Simulation summary

We ran MACE-MPA-0 (machine-learned potential) on monoclinic Mo1 Sn1 Te8 Zr2 in #10 (remark: doubtful: it relaxed to a cell whose proportions differ from the given one's by over 8%) and found that its lowest optical phonon at the zone centre (negative if imaginary) is -58.82 cm⁻¹.

We ran Tersoff (force field) on GeSi5 in P3m1 (at 1 GPa) and found that its lowest optical phonon at the zone centre (negative if imaginary) is 63.85 cm⁻¹.

We ran MACE-MPA-0 (machine-learned potential) on CuAlSi2O6 in C2/c and found that its lowest optical phonon at the zone centre (negative if imaginary) is 26.11 cm⁻¹.

When Hf3Cr3C4 in P3m1 is calculated with MACE-MPA-0 (machine-learned potential), the lowest optical phonon at the zone centre (negative if imaginary) is -59.52 cm⁻¹.

When tetragonal ordered Sc0.6Al0.4N in #139 is calculated with DFT (r2SCAN), the lowest optical phonon at the zone centre (negative if imaginary) is 97.78 cm⁻¹.

When wurtzite InAs in P63mc is calculated with DFT (PBEsol), the lowest optical phonon at the zone centre (negative if imaginary) is 37.21 cm⁻¹.

We ran PBE+D3(BJ) on ZrMoS4 in P-6m2 (-2.4% biaxial strain in the (0001) plane, other dimensions held) and found that its lowest optical phonon at the zone centre (negative if imaginary) is 27.81 cm⁻¹.

When tetragonal Fe1 Mn1 in #123 (biaxial ε_∥ = -1.5%, (100) plane) is calculated with PET-OMat-S (machine-learned potential), the lowest optical phonon at the zone centre (negative if imaginary) is 194.7 cm⁻¹.